Calculated properties

Ge-Ge bond-breaking attack of HF2⁻(aq) on the GeH(GeH3)2-GeH3 cluster model of germanium, 3 additional explicit water molecules, 1 M etchant, direct pathway without adduct formation | ωB97M-V/SMD//B3LYP-D4 (remark: this method missed its lab check; the change with temperature is unreliable; ωB97M-V's barriers for Ge and SiGe are far above those from measured etch rates) | overall free-energy barrier ΔG‡ (80 °C, largest climb from the reactants or any earlier minimum) 165.3 kJ/mol | log10 k (Eyring, per bond, k in s⁻¹, 80 °C, 1 M etchant) -11.6
the aqueous oxidation of the Si-Si bond of Si(OH)F2-SiH3 (a cluster model of silicon) by H2O2, 3 further explicit waters, etchant at 1 mol/L, multistep oxidation | ωB97M-V/SMD//B3LYP-D4 (remark: this method missed its lab check; the change with temperature is unreliable) | overall free-energy barrier ΔG‡ (80 °C, largest climb from the reactants or any earlier minimum) 87.5 kJ/mol | log10 k (Eyring, per bond, k in s⁻¹, 80 °C, 1 M etchant) -0.1
the aqueous cleavage of the Si-N bond of Si(NH2)2F-NHSiH3 (a cluster model of silicon nitride) by HF with acetic acid, 3 further explicit waters, etchant at 1 mol/L, its parts already together, associative path | ωB97M-V/SMD//B3LYP-D4 (remark: this method missed its lab check; the change with temperature is unreliable; probably overstates the barrier, as another protonated group would leave first; ωB97M-V's Si-N barriers are far below those from measured etch rates) | Gibbs free energy barrier at 80 °C (largest rise from the reactants or any preceding minimum, including off-path minima) 50.6 kJ/mol | log10 of the Eyring rate constant per bond (s⁻¹) at 80 °C and 1 M preassociated etchant 5.4
neutral Ga–P bond hydrolysis in Ga(OH)2(H2O)–PH2 (GaP cluster model) in water, no further explicit waters, etchant at 1 mol/L, hydrolysis | ωB97M-V/SMD//B3LYP-D4 (remark: this method missed its lab check; the change with temperature is unreliable; the metal has fewer neighbors than in many solids, so may react far more easily than its film; the metal may hold too few waters; ωB97M-V's barriers on metals are below measured ones) | overall free-energy barrier ΔG‡ (80 °C, largest climb from the reactants or any earlier minimum) 93.2 kJ/mol | per-bond log10 TST rate (rate in s⁻¹) in water alone at T = 80 °C -0.9 | overall free-energy barrier ΔG‡ (160 °C, largest climb from the reactants or any earlier minimum) 101.6 kJ/mol | per-bond log10 TST rate (rate in s⁻¹) in water alone at T = 160 °C 0.7
splitting of the Si–N linkage of Si(OSiH3)3-NHSiH3 (a molecular model of silicon oxynitride) by a molecule of H3PO4 in aqueous media, 1 M etchant, 3 more waters treated explicitly, associative channel | ωB97M-V/SMD//B3LYP-D4 (remark: this method missed its lab check; the change with temperature is unreliable; ωB97M-V's Si-N barriers are far below those from measured etch rates) | overall free-energy barrier ΔG‡ (80 °C, largest climb from the reactants or any earlier minimum) 69.1 kJ/mol | log10 k (Eyring, per bond, k in s⁻¹, 80 °C, 1 M etchant) 2.6 | overall free-energy barrier ΔG‡ (160 °C, largest climb from the reactants or any earlier minimum) 87.3 kJ/mol | log10 k (Eyring, per bond, k in s⁻¹, 160 °C, 1 M etchant) 2.4
bond-cleaving attack of water, assisted by H3PO4, on the Si–O bond of the SiON cluster model Si(NH2)2(OH)-OSiH3 in the aqueous phase, 1 M etchant, 3 more waters treated explicitly, associative channel | ωB97M-V/SMD//B3LYP-D4 (remark: this method missed its lab check; the change with temperature is unreliable; probably overstates the barrier, as another protonated group would leave first) | overall free-energy barrier ΔG‡ (80 °C, largest climb from the reactants or any earlier minimum) 52.4 kJ/mol | log10 k (Eyring, per bond, k in s⁻¹, 80 °C, 1 M etchant) 5.1 | overall free-energy barrier ΔG‡ (160 °C, largest climb from the reactants or any earlier minimum) 54.6 kJ/mol | log10 k (Eyring, per bond, k in s⁻¹, 160 °C, 1 M etchant) 6.4
HF2⁻-induced splitting of the Si–N bond of the water-solvated silicon nitride cluster Si(NH2)3-NHSiH3, 1 M etchant, 3 more waters treated explicitly, associative channel | ωB97M-V/SMD//B3LYP-D4 (remark: this method missed its lab check; the change with temperature is unreliable; probably overstates the barrier, as another protonated group would leave first; ωB97M-V's Si-N barriers are far below those from measured etch rates) | overall free-energy barrier ΔG‡ (80 °C, largest climb from the reactants or any earlier minimum) 65.5 kJ/mol | log10 k (Eyring, per bond, k in s⁻¹, 80 °C, 1 M etchant) 3.2
the aqueous cleavage of the Si-Si bond of SiF3-SiH3 (a cluster model of silicon) by OH⁻, 3 further explicit waters, etchant at 1 mol/L, associative path | ωB97M-V/SMD//B3LYP-D4 (remark: this method missed its lab check; the change with temperature is unreliable) | overall free-energy barrier ΔG‡ (80 °C, largest climb from the reactants or any earlier minimum) 72.5 kJ/mol | log10 k (Eyring, per bond, k in s⁻¹, 80 °C, 1 M etchant) 2.1